Computed values

Q: What does RPBE on r²SCAN+rVV10 geometries give for free-standing defect-free H-phase WSe2 monolayer with one Ru adatom, at 6% biaxial tensile strain (remark: not checked against measurements)?
A: The barrier to pass through the sheet from its deepest site is 1.13 eV.

Task: estimate the B2GP-PLYP-D3(BJ)//ωB97X-D3(BJ) result for the gas-phase dissociative electron attachment e⁻ + MgH(OiPr) → Mg(OiPr)⁻ + H (remark: not checked against measurements).
Answer: thermochemical threshold energy at 0 K 1.70 eV

Q: What does HSE06 ΔSCF on r²SCAN geometries give for a Ga atom (neighbours O at 1.90, 1.94, 2.02 and 2.15 Å; H at 1.56 Å; nearest metal Ga at 2.95 Å; 1.56 Å from the defect) at an O vacancy holding one H (charge -1; as H on metal; the missing O was bonded to 2 Ga and 1 Zn; nearest metals Ga at 1.9 Å, Zn at 2.5 Å, Ga at 2.9 Å, Ga at 3.1 Å and In at 3.6 Å) in InGaZnO4 (amorphous) (remark: not checked against measurements; a learned potential made the glass; metals trap two of the electrons, and in HSE06 such forms are almost never as stable as charge +1; includes a lasting rearrangement of the glass; without the cell's charged background, about 0.2 eV higher per unit of positive charge)?
A: The core-level Ga 2p binding-energy shift (relative to its element's mean in the defect-free film) is -0.22 eV.

Q: What does ωB97M-V//ωB97X-D3(BJ) give for the gas-phase dissociation Ru(PhEt)(chd) → Ru(chd) + PhEt (PhEt: ethylbenzene, chd: 1,3-cyclohexadiene) (remark: not checked against measurements)?
A: The bond dissociation energy at 0 K is 3.16 eV.

Q: What does rev-vdW-DF2//r²SCAN+rVV10 give for SnH4 adsorbed on hydroxylated α-Al2O3(0001), with 15.3 bridging OH per nm² (coverage 0.73 per nm², intact) (remark: not checked against measurements)?
A: The adsorption energy (negative if bound) is -0.34 eV.

Q: What does DFT (PBEsol) give for wurtzite GaN with In on 4.17% of the cation sites (stress-free, one quasi-random Ga46In2N48 cell, uniform polarization reversal through the layered hexagonal structure) (remark: not checked against measurements)?
A: The switching barrier is 462.0 meV per formula unit, the energy of the reversed state relative to the start, with the dopants left in place is 0.0 meV per formula unit and the spontaneous polarization (half the charge switched along c) is 132.5 μC/cm².

Task: estimate the RPBE result for a single Pd adatom on one layer of pseudomorphic Pd on Mo(110) (remark: the same calculation in r2SCAN+rVV10 missed its lab check on metal adatoms; the added element's arrangement is assumed).
Answer: adsorption energy from the free atom (negative if bound) -2.302 eV

Q: What does r²SCAN+rVV10 give for the reaction SiH4(g) + H* → SiH3* + H2(g) (exchange with a surface group; the molecule's Si atom gives one of its own H atoms to the leaving group, and takes the surface's) at a surface C atom on H-covered 4H-SiC(000-1) (0.98 nm² cell)?
A: The zero-point correction to the adsorption energy before reaction is 0.02 eV and the zero-point correction to the reaction energy (from the separated reactants to the separated products) is -0.15 eV.

Task: estimate the HSE06 on r²SCAN+rVV10 geometries result for antipolar Pbca-Hf0.5Zr0.5O2 with 6.25% of the host cations replaced by gadolinium and 1.56% of the oxygen sites left vacant to compensate (in-plane lattice fixed to the polar phase's (001) plane at 0% biaxial strain, most stable orientation of this phase, one Hf15Zr15Gd2O63 special quasirandom structure) (remark: not checked against measurements; 4f levels left out).
Answer: highest filled level relative to the polar Pca21 film's (aligned at the anions) -0.08 eV and lowest empty level relative to the polar Pca21 film's (aligned at the anions) 0.06 eV

Q: What does r²SCAN with semicore states give for an O atom (bonded to 3 In at 2.05 to 2.08 Å) in In2O3 (amorphous) (pristine, quenched model 2) (remark: such values missed their lab check; a learned potential made the glass)?
A: The quadrupole coupling C_Q of ¹⁷O is 4.82 MHz.

Q: What does rev-vdW-DF2 on r²SCAN+rVV10 geometries give for one Kr atom on free-standing pristine graphene (at the transition state for passing through) (remark: bonds of the sheet break open)?
A: The size of the largest atomic moment that opposes the main one (in its PAW sphere) is 0.16 μB and the size of the largest atomic moment (in its PAW sphere) is 0.48 μB.

Q: What does r²SCAN-D4//ωB97X-D3(BJ) give for the gas-phase dissociative electron attachment e⁻ + GeMe3(OtBu) → GeMe3 + OtBu⁻ (remark: not checked against measurements)?
A: The thermochemical threshold energy at 0 K is 2.06 eV.

Q: What does r2SCAN meta-GGA give for Sn diffusing by the vacancy mechanism in TiSi2 (space group Fddd) (replacing silicon, paired with a vacancy on the Si sublattice, a shortest and c longest axis, rich limits from elemental solids or vacancy formation energy falling to zero, secondary compounds ignored) (remark: this method missed its lab check; diffusion in real samples may be far faster)?
A: The activation energy of diffusion with equilibrium vacancies (Ti-rich) is 2.11 eV and the activation energy of diffusion with equilibrium vacancies (Si-rich) is 2.91 eV.

Q: What does detailed balance with unit sticking on r²SCAN+rVV10//rev-vdW-DF2 give for CO2 adsorbed on the Si-terminated NbSi2(10-12) surface (remark: the same calculation in rev-vdW-DF2 missed its lab check on binding energies; the surface itself rearranges; some starts fell apart, so it may be short-lived)?
A: The log10 of the desorption rate constant in s⁻¹ (200 °C) is 9.3, the log10 of the desorption rate constant in s⁻¹ (300 °C) is 10.5 and the log10 of the desorption rate constant in s⁻¹ (400 °C) is 11.2.

Task: estimate the detailed balance with unit sticking on r²SCAN+rVV10//rev-vdW-DF2 result for SiH3N(C(CH3)(NCH(CH3)2))(CH(CH3)2) adsorbed on the Si-terminated CoSi2(111) surface (remark: the same calculation in rev-vdW-DF2 missed its lab check on binding energies).
Answer: log10 of the desorption rate constant in s⁻¹ (200 °C) 8.0, log10 of the desorption rate constant in s⁻¹ (300 °C) 9.9 and log10 of the desorption rate constant in s⁻¹ (400 °C) 11.2

Task: estimate the transition-state theory on ωB97M-V//r²SCAN+rVV10 result for tricarbonyl(trimethylenemethane)ruthenium adsorbed on a full inhibitor layer of trimethoxy(phenyl)silane (bound by SiPh(OMe)3 + H* → SiC8H11O2* + CH4O; 2.1 per nm²), less one molecule per cell, on non-crystalline SiO2 with 4.1 surface OH groups per square nanometer (1.45 nm² supercell) (remark: not checked against measurements; one patch of a glass that a learned potential made; the reference layer relaxed to a lower form; the slab has a lower form; with estimated vibrations).
Answer: Arrhenius activation energy of molecular desorption (250 °C) 0.72 eV, log10 of the rate constant of molecular desorption in s⁻¹ (150 °C) 9.0, log10 of the rate constant of molecular desorption in s⁻¹ (250 °C) 10.7 and log10 of the rate constant of molecular desorption in s⁻¹ (350 °C) 11.8